Calculated properties

1. CuScGeTe3 in Cmcm: r²SCAN+rVV10 ⟨q_Bader⟩(Cu) 0.08 e, ⟨q_Bader⟩(Sc) 1.65 e, ⟨q_Bader⟩(Ge) 0.45 e, ⟨q_Bader⟩(Te) -0.73 e
2. NiIrP in F-43m, #216: DFT (r2SCAN) ⟨q_Bader⟩(Ni) 0.29 e, ⟨q_Bader⟩(Ir) -0.35 e, ⟨q_Bader⟩(P) 0.06 e
3. Ba3AsP in Cmmm, #65: r²SCAN+rVV10 ⟨q_Bader⟩(Ba) 1.27 e, ⟨q_Bader⟩(As) -1.89 e, ⟨q_Bader⟩(P) -1.91 e
4. Sr2Pt2Au in Immm, #71: DFT (r2SCAN) ⟨q_Bader⟩(Sr) 1.38 e, ⟨q_Bader⟩(Pt) -1.04 e, ⟨q_Bader⟩(Au) -0.69 e
5. FeRu3Ir4 in C2/m, #12: DFT (r2SCAN) ⟨q_Bader⟩(Fe) 0.68 e, ⟨q_Bader⟩(Ru) 0.15 e, ⟨q_Bader⟩(Ir) -0.28 e
6. Zr2Pt2Zn3 in C2/m, #12: DFT (r2SCAN) ⟨q_Bader⟩(Zr) 1.70 e, ⟨q_Bader⟩(Pt) -1.70 e, ⟨q_Bader⟩(Zn) 0.00 e
7. Cs2Sb3O(PO4)3 in P-1, #2: DFT (r2SCAN) ⟨q_Bader⟩(Cs) 0.91 e, ⟨q_Bader⟩(Sb) 2.05 e, ⟨q_Bader⟩(P) 3.86 e, ⟨q_Bader⟩(O) -1.50 e
8. Fr2RbNbTe4 in I-42m, #121: r²SCAN+rVV10 ⟨q_Bader⟩(Fr) 0.77 e, ⟨q_Bader⟩(Rb) 0.80 e, ⟨q_Bader⟩(Nb) 1.39 e, ⟨q_Bader⟩(Te) -0.94 e
9. Fe2Ni3Pt3 in Pmmm, #47: DFT (r2SCAN) ⟨q_Bader⟩(Fe) 0.83 e, ⟨q_Bader⟩(Ni) 0.16 e, ⟨q_Bader⟩(Pt) -0.71 e
10. ScMg16Al12 in I-43m, #217: DFT (r2SCAN) ⟨q_Bader⟩(Sc) 1.34 e, ⟨q_Bader⟩(Mg) 1.37 e, ⟨q_Bader⟩(Al) -1.94 e
11. BaLaMgNbO6 in F-43m: DFT (r2SCAN) ⟨q_Bader⟩(Ba) 1.57 e, ⟨q_Bader⟩(La) 2.19 e, ⟨q_Bader⟩(Mg) 1.76 e, ⟨q_Bader⟩(Nb) 2.83 e, ⟨q_Bader⟩(O) -1.39 e
12. CH3LiO3 in Pna2_1, #33: r²SCAN+rVV10 ⟨q_Bader⟩(Li) 0.90 e, ⟨q_Bader⟩(H) 0.44 e, ⟨q_Bader⟩(C) 1.73 e, ⟨q_Bader⟩(O) -1.32 e
13. MgPtGe in Pnma, #62: DFT (r2SCAN) ⟨q_Bader⟩(Mg) 1.63 e, ⟨q_Bader⟩(Pt) -1.77 e, ⟨q_Bader⟩(Ge) 0.14 e
14. KNa2SbCl6 in R3, #146: r²SCAN+rVV10 ⟨q_Bader⟩(K) 0.87 e, ⟨q_Bader⟩(Na) 0.88 e, ⟨q_Bader⟩(Sb) 1.71 e, ⟨q_Bader⟩(Cl) -0.72 e
15. BaAg2In in R-3m: DFT (r2SCAN) ⟨q_Bader⟩(Ba) 1.28 e, ⟨q_Bader⟩(Ag) -0.56 e, ⟨q_Bader⟩(In) -0.15 e
16. La2NiPt3Al4 in P-4m2, #115: DFT (r2SCAN) ⟨q_Bader⟩(La) 1.60 e, ⟨q_Bader⟩(Ni) -1.13 e, ⟨q_Bader⟩(Pt) -2.97 e, ⟨q_Bader⟩(Al) 1.71 e